Simulation summary

tetragonal (P4mm) PbTiO$_{3}$(001) sandwiched between short-circuited Pt(001) electrodes, 17 cation planes thick, ending in PbO, fcc Pt strained to fit the film, abrupt single-domain model, with Ca in place of all the outermost cations at its top interface by TASK on r2SCAN+rVV10 geometries (remark: not checked against measurements; carriers spilled into the film in r2SCAN+rVV10, so barriers and fields reflect a pinned band edge, not the interface) => shift in the average of the top and bottom electron barriers on switching the polarization from down to up -1.11 eV
a shorted capacitor of wurtzite Al0.67Sc0.33N (0001) between Pt(111) electrodes, 8 cation planes thick, ordered alloy with zigzag chains of the rarer cation, fcc Pt strained to fit the film, abrupt single-domain model, with 1/3 N removed for each outermost cation at its top interface by r2SCAN+rVV10 (remark: not checked against measurements) => shift in the average of the top and bottom electron barriers on switching the polarization from down to up -0.95 eV, excess energy of the P↑ state over the P↓ state 0.58 J/m^2, first-order estimate of the voltage applied to the top electrode for equal stability of both polarities -0.29 V
shorted MIM capacitor with a wurtzite Al$_{0.67}$Sc$_{0.33}$N(0001) dielectric and Al(111) electrodes, 8 cation planes thick, ordered alloy with zigzag chains of the rarer cation, fcc Al strained to fit the film, abrupt single-domain model, with 1/3 O added for each outermost cation at its top interface by r2SCAN+rVV10 (remark: not checked against measurements; an electrode reconstructed) => shift in the average of the top and bottom electron barriers on switching the polarization from down to up -0.63 eV, excess energy of the P↑ state over the P↓ state -0.14 J/m^2, first-order estimate of the voltage applied to the top electrode for equal stability of both polarities 0.07 V
short-circuited Ru(0001)/Pca2_1-Hf$_{0.5}$Zr$_{0.5}$O$_{2}$(111)/Ru(0001) heterostructure, 6 cation planes thick, ordered alloy, hcp Ru strained to fit the film, abrupt single-domain model, polarization counted from cubic fluorite, with 1/2 H added for each outermost cation at its top interface by PBEsol on r2SCAN+rVV10 geometries (remark: not checked against measurements) => shift in the average of the top and bottom electron barriers on switching the polarization from down to up -0.06 eV, excess energy of the P↑ state over the P↓ state -0.20 J/m^2